We ran PBEsol on HfN6Nb4Ta in Amm2 and found that its density of states within about 0.4 eV of the Fermi level is 0.279 states/eV per atom.